crystal, space group, theory, bulk modulus K [GPa]
PdAuCuSn2, P3m1, DFT (PBEsol), 113
ZnSiSbAs, I2_12_12_1, DFT (PBEsol), 64
AuAg4, I4/m, PET-MAD-S 1.6 (machine-learned potential), 92
PdAuSn, I4mm, DFT (PBEsol), 134
V2Co3Ni, C2, MACE-MPA-0 (machine-learned potential), 213
FeAuSb4, P2/m, DFT (PBEsol), 97
Cu3Al4, R3m, PET-OMat-S (machine-learned potential), 106
Mg2Ni4C, I41/amd, MACE-MPA-0 (machine-learned potential), 127
WAu4, I4/m, EAM (force field), 160
HfZr2Ti2N5, Immm, PET-OMat-S (machine-learned potential), 251
MgNiPd3Ag4, Imm2, EAM (force field), 112
Hf2Ta3Nb2C7, R-3m, SevenNet-0 (machine-learned potential), 289